Simulation summary

crystal & space group & functional & result \\
\hline
SnGeTe3 & P-31m & r2SCAN+rVV10 & states at Fermi level with spin-orbit coupling 0.43 per eV per atom \\
Pt8Al2Si & C2/m & r²SCAN & states at the Fermi level per eV per atom of its element (Pt 5d) 0.38; states at the Fermi level per eV per atom of its element (Al 3p) 0.17; states at the Fermi level per eV per atom of its element (Si 3p) 0.12 \\
BaHf$_{4}$S$_{8}$ & #166 & r2SCAN+rVV10 & permittivity at 633 nm (ε1) 4.6; permittivity at 633 nm (ε2) 0.17 \\
C$_{16}$H$_{12}$BrNO & #2 & r2SCAN + SOC & valence spin splitting 0.00 meV; valence spin splitting coefficient α 0.00 eV Å; conduction spin splitting 0.00 meV; conduction spin splitting coefficient α 0.00 eV Å \\
ScAlSi & #189 & r²SCAN & interband ε2 (0.5 eV) 49; interband ε2 (0.75 eV) 52; interband ε2 (1 eV) 42; interband ε2 (1.25 eV) 33; interband ε2 (1.5 eV) 32; interband ε2 (2 eV) 28 \\
ordered TiPdIn$_{0.5}$Ga$_{0.5}$ & #187 & r²SCAN & mean Bader basin volume (Ti) 11.5 Å³; mean Bader basin volume (Pd) 20.5 Å³; mean Bader basin volume (In) 18.1 Å³; mean Bader basin volume (Ga) 15.9 Å³ \\
CH$_{7}$CuN$_{9}$ & #15 & r2SCAN+rVV10 & magnetic moment 0.00 μB/atom \\
GaRhF$_{6}$ & #148 & r2SCAN shifted to the HSE06 gap & onset of direct absorption at 1 per μm 4.28 eV; calculated onset above band gap 0.19 eV; onset of direct absorption at 10 per μm 4.47 eV; direct absorption at 589 nm 0.00 per μm; efficiency of an ideal solar cell 0.5 μm thick by direct absorption 0.0 % \\
SrMg$_{4}$Ir$_{2}$ & #136 & r²SCAN & volume 20.7 Å³/atom \\
K2Ag2US4 & C2/m & HSE06 & calculated band gap 2.26 eV \\
ThPd$_{2}$Ge$_{2}$ & #139 & r²SCAN & elastic constant (C11) 192 GPa; elastic constant (C12) 96.4 GPa; elastic constant (C13) 119 GPa; elastic constant (C33) 201 GPa; elastic constant (C44) 60.4 GPa; elastic constant (C66) 44.5 GPa \\
cubic Ca2Sn & Fm-3m & r²SCAN & mean Bader basin volume (Ca) 18.0 Å³; mean Bader basin volume (Sn) 71.4 Å³ \\
C$_{11}$H$_{19}$NO$_{5}$ & #4 & r2SCAN+rVV10 shifted to the HSE06 gap & onset of direct absorption at 1 per μm 6.43 eV; calculated onset above band gap 0.05 eV; onset of direct absorption at 10 per μm 6.79 eV; direct absorption at 589 nm 0.00 per μm; efficiency of an ideal solar cell 0.5 μm thick by direct absorption 0.0 % \\
BiCuNiO$_{4}$ & #74 & r2SCAN+U & largest spin moment within a sphere 1.69 μB; best other order less best altermagnet -9.8 meV per magnetic atom \\
YSbI6 & C2 & r2SCAN shifted to the HSE06 gap + SOC & refractive index at long wavelengths 2.42; electronic permittivity 5.84; refractive index at 589 nm 2.69; birefringence at long wavelengths 0.070; birefringence at 589 nm 0.123; Abbe number 5.4 \\
Ca$_{8}$IrAu$_{2}$ & #8 & r²SCAN & mean Bader charge (Ca) 1.11 e; mean Bader charge (Ir) -3.41 e; mean Bader charge (Au) -2.75 e \\